First-principles data

Ti2LiNaO4 (space group C2/m), +1% (001) biaxial strain by MACE-MPA-0 (machine-learned potential) -> E(ε) − E(0) 1.652 meV/atom, mean in-plane stress σ∥ (positive = tensile) 2.545 GPa
wurtzite GaN (space group P63mc), (0001) in-plane biaxial strain of +1%, no out-of-plane cell relaxation by GFN1-xTB (tight binding) -> E(ε) − E(0) 1.892 meV/atom, mean in-plane stress σ∥ (positive = tensile) 2.275 GPa
Ni3Fe2Mn (space group P2/m), -2.25% (001) biaxial strain by SevenNet-l3i5 (machine-learned potential) -> E(ε) − E(0) 15.77 meV/atom, mean in-plane stress σ∥ (positive = tensile) -10.44 GPa
ScGaO3 (space group P63/mmc), +2.4% biaxial strain in the (11-20) plane by PET-OMat-S (machine-learned potential) -> E(ε) − E(0) 11.25 meV/atom, mean in-plane stress σ∥ (positive = tensile) 6.564 GPa
zinc-blende InAs, -2% (001) biaxial strain by SevenNet-l3i5+D3(BJ) (machine-learned potential) -> E(ε) − E(0) 4.745 meV/atom, mean in-plane stress σ∥ (positive = tensile) -1.342 GPa
Ge5SiN8 (space group Pm), -1.2% biaxial strain in the (001) plane by PBEsol -> E(ε) − E(0) 3.996 meV/atom, mean in-plane stress σ∥ (positive = tensile) -4.481 GPa
MoWSe4, 2D sheet, in-plane εxx = εyy = +1% by MACE-MPA-0 (machine-learned potential) -> E(ε) − E(0) 2.988 meV/atom, average in-plane stress σ2D (+ tensile, − compressive) 1.463 N/m
inverse spinel Ga2MgO4 (space group Imma), [010] axis strained uniaxially by -0.8% by PBE -> E(ε) − E(0) 0.528 meV/atom, uniaxial stress (tension positive) -2.002 GPa
Mg3Y2As4 (space group P-43m), -0.75% biaxial strain in the (001) plane by MACE-MPA-0 (machine-learned potential) -> E(ε) − E(0) 0.819 meV/atom, mean in-plane stress σ∥ (positive = tensile) -0.594 GPa
Ni7PdCoFe3 (space group Pmm2), +1.5% (001) biaxial strain by EAM (force field) -> E(ε) − E(0) 1.880 meV/atom, mean in-plane stress σ∥ (positive = tensile) 1.607 GPa
InBi (space group Immm), +0.5% uniaxial strain along [100] by MACE-MPA-0 (machine-learned potential) -> E(ε) − E(0) 0.110 meV/atom, uniaxial stress (tension positive) 0.228 GPa
ZnMg3O4 (space group C2/m), (001) in-plane biaxial strain of -3.6%, no out-of-plane cell relaxation by rigid-ion Morse (force field) -> E(ε) − E(0) 36.08 meV/atom, mean in-plane stress σ∥ (positive = tensile) -18.90 GPa